Simulation summary

| formula | symmetry | case | theory | ΔHf of the defect at EF = E_VBM + Eg/2 in its most favorable growth limit [eV] |
|---|---|---|---|---|
| Ag2Te3Ti | C2/m | interstitial hydrogen atom | the study of a defect (r2SCAN+rVV10, against HSE06's band edges) | 1.45 |
| Al3N4Sc | Cm | cadmium-for-aluminum substitution | the study of a defect (r2SCAN, against HSE06's band edges) | 1.96 |